crystal	space group	system	functional	remark	result
RbHS	Cmcm	on the lattice of KHS	HSE06	-	calculated smallest direct gap 4.452 eV
BaAg₂S₂	P-3m1	-	HSE12	-	calculated band gap 2.3 eV
GeSn3O8	Pmmm	on the lattice of HfSn3O8	r2SCAN	-	mean distance to the nearest neighbour 2.043 Å; mean distance from the Ge site to its 6 nearest neighbours 2.010 Å
Pd₂Ni₄ZnCd₅	I4/mmm	-	r²SCAN-L	-	density of states within about 0.4 eV of the Fermi level 0.433 states/eV per atom
LaCoCu2	R3m	-	PBEsol	-	bulk modulus 86 GPa
LuMo2Si2	I4/mmm	-	PET-OMat-S (machine-learned potential)	-	volume 17 Å³ per atom
Ag2In2TeSe3	C2	-	B1WC	-	calculated band gap 0.8 eV
NaIrF₆	R-3m	-	SevenNet-0 (machine-learned potential)	without LO-TO splitting	highest zone-center phonon frequency 627 cm⁻¹
ScCu₄In	F-43m	+1.6% uniaxial strain along [001]	HSE06	-	volume 15 Å³ per atom
Pb2Sn3HgSe6	Cm	-	r2SCAN	-	mean distance from the Se site to its 6 nearest neighbours 3.084 Å
AlTe	Fm-3m	-1.5% uniaxial strain along [001]	HSE06	-	volume 24 Å³ per atom
Rh7Ga	Fm-3m	+2.4% uniaxial strain along [001]	PET-MAD-S 1.6 (machine-learned potential)	-	volume 14 Å³ per atom
In₆As₂PSb₃	C2/m	-	LDA	-	density of states within about 0.4 eV of the Fermi level 0.480 states/eV per atom
BaAu2O4	I41/a	-	r2SCAN	-	lowest optical phonon at the zone centre (negative if imaginary) 87.76 cm⁻¹; mean electronic relative permittivity 5.837; long-wavelength refractive index (mean over directions) 2.416
LuSi₂TaO₈	I-4	-	HSE06	-	calculated band gap 5.1 eV
ordered AlP₀.₇₅As₀.₂₅	Amm2	-1.5% biaxial strain in the (010) plane	GFN1-xTB (tight binding)	-	volume 21 Å³ per atom